Simulation summary

1. BaMgF4 (space group Cmc21): DFT (r2SCAN) (remark: signs depend on the cell's orientation) second-harmonic generation coefficient d31 -0.06 pm/V, second-harmonic generation coefficient d32 0.01 pm/V, second-harmonic generation coefficient d33 0.01 pm/V
2. wurtzite MgSe (space group P63mc): DFT (r2SCAN) (remark: signs depend on the cell's orientation) second-harmonic generation coefficient d31 -1.53 pm/V, second-harmonic generation coefficient d33 1.35 pm/V
3. Ag2CdSnS4 (space group Pc): DFT (r2SCAN) (remark: signs depend on the cell's orientation) second-harmonic generation coefficient d11 26.0 pm/V, second-harmonic generation coefficient d31 10.2 pm/V, second-harmonic generation coefficient d32 -10.0 pm/V, second-harmonic generation coefficient d12 -9.15 pm/V, second-harmonic generation coefficient d13 -5.28 pm/V, second-harmonic generation coefficient d33 3.72 pm/V
4. Ba2GeS5 (space group Cm): DFT (r2SCAN) (remark: signs depend on the cell's orientation) second-harmonic generation coefficient d33 -23.7 pm/V, second-harmonic generation coefficient d12 -14.2 pm/V, second-harmonic generation coefficient d32 2.24 pm/V, second-harmonic generation coefficient d11 -1.90 pm/V, second-harmonic generation coefficient d13 -1.55 pm/V, second-harmonic generation coefficient d31 0.46 pm/V
5. YTa(PO4)2(SO4) (space group Cc): DFT (r2SCAN) (remark: signs depend on the cell's orientation) second-harmonic generation coefficient d33 -1.41 pm/V, second-harmonic generation coefficient d31 1.34 pm/V, second-harmonic generation coefficient d11 1.21 pm/V, second-harmonic generation coefficient d12 -1.19 pm/V, second-harmonic generation coefficient d13 -0.62 pm/V, second-harmonic generation coefficient d32 0.23 pm/V
6. BaCaGa4O8 (space group Imm2): DFT (r2SCAN) (remark: signs depend on the cell's orientation) second-harmonic generation coefficient d33 -1.60 pm/V, second-harmonic generation coefficient d32 1.01 pm/V, second-harmonic generation coefficient d31 0.55 pm/V
7. Hg3AsS4Br (space group P63mc): DFT (r2SCAN) (remark: signs depend on the cell's orientation) second-harmonic generation coefficient d33 -4.35 pm/V, second-harmonic generation coefficient d31 -3.86 pm/V
8. Y2MoSiO8 (space group I-4): DFT (r2SCAN) (remark: signs depend on the cell's orientation) second-harmonic generation coefficient d14 3.71 pm/V, second-harmonic generation coefficient d31 -3.06 pm/V
9. Ge4TeSe3 (space group Pmn21): DFT (r2SCAN) (remark: signs depend on the cell's orientation) second-harmonic generation coefficient d33 1299 pm/V, second-harmonic generation coefficient d31 -561 pm/V, second-harmonic generation coefficient d32 -12.3 pm/V
10. BaLaON (space group Pca21): DFT (r2SCAN) (remark: signs depend on the cell's orientation) second-harmonic generation coefficient d33 -18.0 pm/V, second-harmonic generation coefficient d31 13.2 pm/V, second-harmonic generation coefficient d32 10.5 pm/V
11. Ag2ZnSiSe4 (space group I-4): DFT (r2SCAN) (remark: signs depend on the cell's orientation) second-harmonic generation coefficient d14 27.2 pm/V, second-harmonic generation coefficient d31 -6.12 pm/V
12. YScGe2O7 (space group C2): DFT (r2SCAN) (remark: signs depend on the cell's orientation) second-harmonic generation coefficient d16 -0.94 pm/V, second-harmonic generation coefficient d14 -0.55 pm/V, second-harmonic generation coefficient d22 -0.42 pm/V, second-harmonic generation coefficient d23 0.28 pm/V
13. Ga2S3 (space group Cm): DFT (r2SCAN) (remark: signs depend on the cell's orientation) second-harmonic generation coefficient d33 -10.1 pm/V, second-harmonic generation coefficient d12 7.79 pm/V, second-harmonic generation coefficient d13 -7.41 pm/V, second-harmonic generation coefficient d31 4.68 pm/V, second-harmonic generation coefficient d32 3.62 pm/V, second-harmonic generation coefficient d11 1.18 pm/V
14. Be2SeS (space group I-42d): DFT (r2SCAN) (remark: signs depend on the cell's orientation) second-harmonic generation coefficient d14 -3.02 pm/V
15. SnB5O7F3 (space group Cmc21): DFT (r2SCAN) (remark: signs depend on the cell's orientation) second-harmonic generation coefficient d31 -2.25 pm/V, second-harmonic generation coefficient d33 0.75 pm/V, second-harmonic generation coefficient d32 0.69 pm/V
16. chalcopyrite AgAlS2 (space group I-42d): DFT (r2SCAN) (remark: signs depend on the cell's orientation) second-harmonic generation coefficient d14 3.50 pm/V